Simulation summary

Cd₂Ga₆InSr₃Zn₃ (C2, #5) was studied in PET-MAD-S 1.6 (machine-learned potential), where its formation energy equals -0.4 eV/atom.
PtS₃Se₃Sn₂ (P3m1, #156) was studied in PBEsol+D3(BJ) (remark: doubtful: it relaxed to a cell whose proportions differ from the given one's by over 8%), where its formation energy equals -0.5 eV/atom.